DFT results

Sr2CrAsO6 in Fm-3m by PBE+U → maximum local spin moment 2.850 μB
TiMo in No. 65 by PET-MAD-S 1.6 (machine-learned potential) (remark: without LO-TO splitting) → top zone-centre optical mode 236 cm⁻¹
Ba₂AuVO₆ in No. 139 by r²SCAN → maximum local spin moment 0.020 μB
Sc₃NbN₄ in No. 221 by GGA-PBE → density of electronic states g(E) within roughly 0.2 eV on either side of the Fermi level 0.211 states/eV per atom